When rhombohedral Bi(01$\bar{1}$2) grown on cubic CsF(100) is calculated with r2SCAN+rVV10, the shortest distance across the interface is 3.62 Å and the interface dipole barrier is 0.48 eV. When orthorhombic SrSn(010) grown on L12 CuAu$_3$(110) is calculated with r2SCAN+rVV10, the ideal work of separation is 1.94 J m⁻², the shortest distance across the interface is 2.64 Å and the contact potential difference (CPD) is -3.01 eV. When P_Si at the TiN(111)/Si(111) interface (1.95×10¹⁴ atoms/cm²) is calculated with DFT-r2SCAN (remark: an idealized interface; this method failed its lab check), the relative energy when substituting for Si in the bulk-like region of Si (main interface site = 0) is 0.94 eV, the energy at the substitutional site in the sixth Si atomic layer relative to the main interface site is 0.71 eV, the energy difference ΔE (substitutional site in the 3rd Si atomic plane minus main interfacial site) is 0.15 eV, the energy for Si-site substitution in the second atomic layer of Si with respect to the main interfacial site is 0.24 eV and the energy change on moving the impurity from the main interface site to a substitutional site in the first silicon atomic layer is 0.00 eV. When WSi$_2$N$_4$/MoSi$_2$N$_4$ bilayer is calculated with HSE06 with r2SCAN's spin-orbit shift, the calculated band gap E$_g$ of MoSi$_2$N$_4$ is 2.396 eV and the calculated band gap E$_g$ of WSi$_2$N$_4$ is 2.730 eV.